Q: What does r2SCAN+rVV10 give for a C atom (in C4H10AlO3; bonded to 2 H, O and C) of the adsorbed product of the step O-AlEt2* + O3 → O-AlEt(CH2CH2-OOOH)* (earlier: AlEt3 monomer binds at O-H and loses Et as C2H6) on (101) surface of α-cristobalite SiO$_2$ with a single-silanol density of 4.9 nm⁻² (adsorbate coverage of 0.61 per nm²) (remark: the product may have lower forms)?
A: The distance from C to its nearest bonded H neighbour is 1.09 Å, the longest C–H bond length is 1.10 Å, the d_C-O is 1.45 Å, the C-C bond distance is 1.51 Å and the height above the topmost non-hydrogen atom of the adsorbate-free surface is 1.6 Å.

Task: estimate the transition-state theory with Eckart tunneling on ωB97M-V//ωB97X-D3(BJ) result for the gas-phase reaction MoCp2 + Si(OOH)(OSiH3)3 → MoH(OOSi(OSiH3)3)Cp2 (second reactant: a molecular model of a hydroperoxide; surface modeled: silica) (remark: not checked against measurements; needs a change of spin, so may be far slower; another path, which needs no crossing of spins, may set the rate).
Answer: log10 P$_{rxn}$ (per collision, singlet channel, T = 100 °C, high-pressure limit) -10.9, log10 P$_{rxn}$ (per collision, singlet channel, T = 200 °C, high-pressure limit) -10.4, log10 P$_{rxn}$ (per collision, singlet channel, T = 300 °C, high-pressure limit) -10.0 and log10 P$_{rxn}$ (per collision, singlet channel, T = 400 °C, high-pressure limit) -9.7

Task: estimate the harmonic transition-state theory on RPBE//rev-vdW-DF2 result for the reaction hfac* + CH3OH* → Hhfac* + CH3O* on Rh(100) (Hhfac: hexafluoroacetylacetone (enol), hfac: hexafluoroacetylacetonate).
Answer: 300 °C reverse rate constant per site at unit coverages, log10(k/s⁻¹) 10.1

Q: What does HISS give for a Si dangling bond (backed by three Si, a model of the Pb1 centre) with As in place of the Si near the interface of Si4O5N2 on Si(001) (1.1 Å into the Si from interface 2) (remark: one site in one model; not checked against measurements)?
A: The passivation reaction energy (negative if exothermic) exchanging atoms with grey As and Si (Fermi level at mid-gap of Si) is -1.49 eV.

Q: What does RPBE ΔSCF on r2SCAN+rVV10 geometries give for a Co atom (in C10H9Co2O4; bonded to 3 C and Co, and to 2 Ir of the surface; one of 2 alike) of reacted dicobalt hexacarbonyl tert-butylacetylene (split into C10H9Co2O4 (on Ir), 2 × CO (on Ir) and H (on Ir)) on clean Ir(111) (adsorbate coverage of 0.63 per nm²) (remark: its lab check passed, but had no case like this; its calibration, in a metal, may not carry over; other products may be lower; less sure for a transition metal in a compound)?
A: The Co 2p3/2 core-level binding energy relative to E$_F$ (calibrated against one experimental peak) is 778.72 eV.

Task: estimate the rev-vdW-DF2 on r2SCAN+rVV10 geometries result for the reaction Si-N + HCl → Si-Cl + H-N of one molecule with one Si-N bond in vitreous Si$_4$O$_5$N$_2$ (one site chosen for a low TS energy: bond length 1.75 Å, Si under attack bound to 2 O and 2 N, departing N bound to 3 Si at 115° and 129° from the bond) (remark: not checked against measurements; a learned potential made the glass).
Answer: insertion energy of the intact molecule from the gas phase to a site beside the bond in the empty glass -0.44 eV

Task: estimate the result of a mean-field microkinetic model on r2SCAN+rVV10//rev-vdW-DF2 (worse than guessing on published processes) for thermal ALD of MoSi2 on Mo/Si-terminated tetragonal MoSi2(110) from MoO2Cl2, then SiH3CH3 (doses: 10 Pa for 2 s then 100 Pa for 10 s, with 5 s purges) (remark: this model missed its lab check; saturation is unsure, as dense layers rebuild the surface; no growth of MoSi2, with solid C favoured; that may be false, as this functional puts deposition too far uphill; not yet steady).
Answer: net growth per cycle (GPC) of Mo at 200 °C 0.012 atoms/nm² and net growth per cycle (GPC) of Si at 200 °C 0.024 atoms/nm²

Q: What does binary-encounter-Bethe (BEB) theory on G0W0 levels//ωB97X-D3(BJ) give for gaseous CuCl(NH2) (name: amidochlorocopper) (remark: not checked against measurements)?
A: The total electron-impact ionization cross section at 12 eV is 0.392 Å², the total electron-impact ionization cross section at 15 eV is 1.47 Å², the total electron-impact ionization cross section at 20 eV is 3.19 Å², the total electron-impact ionization cross section at 30 eV is 5.74 Å², the total electron-impact ionization cross section at 50 eV is 8.22 Å² and the total electron-impact ionization cross section at 70 eV is 9.04 Å².